Computed values

With r2SCAN meta-GGA, we obtain for Ni₂CoHf₃ (P4/mmm) an EFG Vzz (Co) of -0.49 ×10²¹ V/m², a cobalt electric field gradient (EFG) asymmetry parameter of 0.00, a Co NQCC (absolute value) of 4.99 MHz, a highest nuclear quadrupole resonance frequency of cobalt of 1.07 MHz, an EFG Vzz (Ni) of -0.71 ×10²¹ V/m² and a nickel electric field gradient (EFG) asymmetry parameter of 0.00.
With r2SCAN meta-GGA, we obtain for Ga₃Ag₂Ca (P6/mmm) an EFG Vzz (Ga) of -3.26 ×10²¹ V/m², a gallium electric field gradient (EFG) asymmetry parameter of 0.42, a Ga NQCC (absolute value) of 13.5 MHz and a highest nuclear quadrupole resonance frequency of gallium of 6.94 MHz.
With r2SCAN meta-GGA, we obtain for InAg₈ (I4/mmm) an EFG Vzz (In) of 1.58 ×10²¹ V/m², an indium electric field gradient (EFG) asymmetry parameter of 0.00, an In NQCC (absolute value) of 29.5 MHz and a highest nuclear quadrupole resonance frequency of indium of 4.91 MHz.
Calculations on ZrGa2 (Imma) with r2SCAN meta-GGA yield an EFG Vzz (Zr) of -3.94 ×10²¹ V/m², a zirconium electric field gradient (EFG) asymmetry parameter of 0.04, a Zr NQCC (absolute value) of 16.8 MHz, a highest nuclear quadrupole resonance frequency of zirconium of 5.03 MHz, an EFG Vzz (Ga) of 5.72 ×10²¹ V/m² and a gallium electric field gradient (EFG) asymmetry parameter of 0.01.
Calculations on Zr2TiNi2Pd2As4 (Pm) with r2SCAN meta-GGA yield an EFG Vzz (Ti) of -3.14 ×10²¹ V/m², a titanium electric field gradient (EFG) asymmetry parameter of 0.93, a Ti NQCC (absolute value) of 18.7 MHz and a highest nuclear quadrupole resonance frequency of titanium of 3.64 MHz.
Calculations on MgZr3Zn2 (P4/mmm) with r2SCAN meta-GGA yield an EFG Vzz (Mg) of 0.64 ×10²¹ V/m², a magnesium electric field gradient (EFG) asymmetry parameter of 0.00, a Mg NQCC (absolute value) of 3.10 MHz, a highest nuclear quadrupole resonance frequency of magnesium of 0.929 MHz, an EFG Vzz (Zn) of -0.98 ×10²¹ V/m² and a zinc electric field gradient (EFG) asymmetry parameter of 0.00.
With r2SCAN meta-GGA, we obtain for SrMgCo2Ge2 (P-3m1) an EFG Vzz (Sr) of -3.19 ×10²¹ V/m², a strontium electric field gradient (EFG) asymmetry parameter of 0.20, a Sr NQCC (absolute value) of 23.5 MHz, a highest nuclear quadrupole resonance frequency of strontium of 3.91 MHz, an EFG Vzz (Mg) of 1.64 ×10²¹ V/m² and a magnesium electric field gradient (EFG) asymmetry parameter of 0.19.
Calculations on RhCaAsO₆ (P3̄1c) with r2SCAN meta-GGA yield an EFG Vzz (As) of 2.32 ×10²¹ V/m², an arsenic electric field gradient (EFG) asymmetry parameter of 0.00, an As NQCC (absolute value) of 17.4 MHz, a highest nuclear quadrupole resonance frequency of arsenic of 8.71 MHz, an EFG Vzz (O) of -7.93 ×10²¹ V/m² and an oxygen electric field gradient (EFG) asymmetry parameter of 0.95.
With r2SCAN meta-GGA, we obtain for Sc2ZrNiAu2Al3 (Amm2) an EFG Vzz (Sc) of -1.70 ×10²¹ V/m², a scandium electric field gradient (EFG) asymmetry parameter of 0.62, a Sc NQCC (absolute value) of 9.04 MHz, a highest nuclear quadrupole resonance frequency of scandium of 1.86 MHz, an EFG Vzz (Zr) of 2.46 ×10²¹ V/m² and a zirconium electric field gradient (EFG) asymmetry parameter of 0.98.
Calculations on Ca₃SbO₆ (R3̄) with r2SCAN meta-GGA yield an EFG Vzz (Ca) of -1.64 ×10²¹ V/m², a calcium electric field gradient (EFG) asymmetry parameter of 0.54, a Ca NQCC (absolute value) of 1.62 MHz and a highest nuclear quadrupole resonance frequency of calcium of 0.336 MHz.
Calculations on Ca2Zn2Al (Immm) with r2SCAN meta-GGA yield an EFG Vzz (Ca) of 1.06 ×10²¹ V/m², a calcium electric field gradient (EFG) asymmetry parameter of 0.59, a Ca NQCC (absolute value) of 1.04 MHz, a highest nuclear quadrupole resonance frequency of calcium of 0.216 MHz, an EFG Vzz (Zn) of -2.83 ×10²¹ V/m² and a zinc electric field gradient (EFG) asymmetry parameter of 0.72.
Calculations on Pt₄PdSr₂As₃ (P4̄m2) with r2SCAN meta-GGA yield an EFG Vzz (Sr) of 0.65 ×10²¹ V/m², a strontium electric field gradient (EFG) asymmetry parameter of 0.93, a Sr NQCC (absolute value) of 4.80 MHz and a highest nuclear quadrupole resonance frequency of strontium of 0.741 MHz.
Calculations on Tl₃CdSr₄ (I4/mmm) with r2SCAN meta-GGA yield an EFG Vzz (Sr) of -0.79 ×10²¹ V/m², a strontium electric field gradient (EFG) asymmetry parameter of 0.54, a Sr NQCC (absolute value) of 5.86 MHz, a highest nuclear quadrupole resonance frequency of strontium of 0.953 MHz, an EFG Vzz (Cd) of -0.43 ×10²¹ V/m² and a cadmium electric field gradient (EFG) asymmetry parameter of 0.00.
Calculations on ThAg₂K₂Te₄ (C2/m) with r2SCAN+rVV10 yield an EFG Vzz (K) of -0.31 ×10²¹ V/m², a potassium electric field gradient (EFG) asymmetry parameter of 0.53, a K NQCC (absolute value) of 0.450 MHz, a highest nuclear quadrupole resonance frequency of potassium of 0.235 MHz, an EFG Vzz (Ag) of 1.86 ×10²¹ V/m² and a silver electric field gradient (EFG) asymmetry parameter of 0.47.
Calculations on Sn₂CuPdY (I4̄m2) with r2SCAN meta-GGA yield an EFG Vzz (Y) of 1.39 ×10²¹ V/m², an yttrium electric field gradient (EFG) asymmetry parameter of 0.00, an EFG Vzz (Cu) of 0.32 ×10²¹ V/m², a copper electric field gradient (EFG) asymmetry parameter of 0.00, a Cu NQCC (absolute value) of 1.69 MHz and a highest nuclear quadrupole resonance frequency of copper of 0.845 MHz.
Calculations on Pd₄Sr₂GeSb₃ (P4̄m2) with r2SCAN meta-GGA yield an EFG Vzz (Sr) of 1.15 ×10²¹ V/m², a strontium electric field gradient (EFG) asymmetry parameter of 0.46, a Sr NQCC (absolute value) of 8.46 MHz, a highest nuclear quadrupole resonance frequency of strontium of 1.39 MHz, an EFG Vzz (Ge) of -10.3 ×10²¹ V/m² and a germanium electric field gradient (EFG) asymmetry parameter of 0.00.
With r2SCAN meta-GGA, we obtain for InNi₂Sc₂ (P4/mbm) an EFG Vzz (Sc) of 2.72 ×10²¹ V/m², a scandium electric field gradient (EFG) asymmetry parameter of 0.14, a Sc NQCC (absolute value) of 14.5 MHz, a highest nuclear quadrupole resonance frequency of scandium of 3.10 MHz, an EFG Vzz (Ni) of 7.15 ×10²¹ V/m² and a nickel electric field gradient (EFG) asymmetry parameter of 0.27.
With r2SCAN meta-GGA, we obtain for Al₅Ag₃Ca₂ (P4̄m2) an EFG Vzz (Ca) of 1.72 ×10²¹ V/m², a calcium electric field gradient (EFG) asymmetry parameter of 0.24, a Ca NQCC (absolute value) of 1.70 MHz and a highest nuclear quadrupole resonance frequency of calcium of 0.361 MHz.
Calculations on Na6NpO6 (R-3) with r2SCAN+U yield an EFG Vzz (Na) of -1.57 ×10²¹ V/m², a sodium electric field gradient (EFG) asymmetry parameter of 0.82, a Na NQCC (absolute value) of 3.95 MHz, a highest nuclear quadrupole resonance frequency of sodium of 2.19 MHz, an EFG Vzz (O) of 2.62 ×10²¹ V/m² and an oxygen electric field gradient (EFG) asymmetry parameter of 0.47.
Calculations on YSe2 (P4/nmm) with r2SCAN meta-GGA yield an EFG Vzz (Y) of -1.68 ×10²¹ V/m² and an yttrium electric field gradient (EFG) asymmetry parameter of 0.00.
Calculations on AuKI₆ (P1̄) with r2SCAN+rVV10 yield an EFG Vzz (K) of 1.20 ×10²¹ V/m², a potassium electric field gradient (EFG) asymmetry parameter of 0.75, a K NQCC (absolute value) of 1.75 MHz and a highest nuclear quadrupole resonance frequency of potassium of 0.954 MHz.
Calculations on Ni₂YLa₂ (Cmmm) with r2SCAN meta-GGA yield an EFG Vzz (Ni) of -4.29 ×10²¹ V/m², a nickel electric field gradient (EFG) asymmetry parameter of 0.13, a Ni NQCC (absolute value) of 16.8 MHz and a highest nuclear quadrupole resonance frequency of nickel of 8.42 MHz.
Calculations on lead monosulfide (P6₃/m) with r2SCAN+rVV10 yield an EFG Vzz (Pb) of -22.2 ×10²¹ V/m², a lead electric field gradient (EFG) asymmetry parameter of 0.19, an EFG Vzz (S) of 5.59 ×10²¹ V/m², a sulfur electric field gradient (EFG) asymmetry parameter of 0.79, a S NQCC (absolute value) of 9.38 MHz and a highest nuclear quadrupole resonance frequency of sulfur of 5.16 MHz.
Calculations on GaPd₂Y₂ (Immm) with r2SCAN meta-GGA yield an EFG Vzz (Y) of 4.50 ×10²¹ V/m², an yttrium electric field gradient (EFG) asymmetry parameter of 0.32, an EFG Vzz (Pd) of 15.6 ×10²¹ V/m², a palladium electric field gradient (EFG) asymmetry parameter of 0.23, a Pd NQCC (absolute value) of 249 MHz and a highest nuclear quadrupole resonance frequency of palladium of 73.8 MHz.